{"formula": "Cd3HgS3Se", "sg": "Amm2", "xc": "DFT-r2SCAN", "E_form [eV atom⁻¹]": -0.65}
{"formula": "LaPdCuZn intermetallic", "sg": "R3m", "case": "-2.4% biaxial strain in the (11-20) plane", "xc": "r2SCAN+D3(BJ)-ATM+SOC", "average DOS within approximately ±0.2 eV of the Fermi level [states/eV per atom]": 0.539, "Fermi velocity averaged over the Fermi surface [10⁵ m/s]": 5.198, "average in-plane stress (tensile positive) [GPa]": -3.303}